Computed values

crystal, system, method, remark, result
SiH4 adsorbed on the clean In0.5Ga0.5As(110) surface, molecularly adsorbed at 0.69 per nm², HSE06-D3//r2SCAN+rVV10, the same calculation in r2SCAN+rVV10 missed its lab check; the alloy is an ordered stand-in, adsorption energy E_ads (negative = exothermic) -0.45 eV
low quartz (SiO2), "H_i migration, path: the lowest for long-range travel along one line, charge -1", HSE06, a rival form or path lies close; not checked against measurements, "activation volume for migration (positive when the barrier increases with pressure) -6.2 Å^3; ∂Em/∂ε_biax in the (001) plane, tensile strain positive 42 meV/%; lower limit over orientations of the slope of hopping barrier versus tensile strain, uniaxial loading along [100] 16 meV/%; (∂Em/∂ε)_max over orientations, uniaxial stress along [100], tension positive 28 meV/%"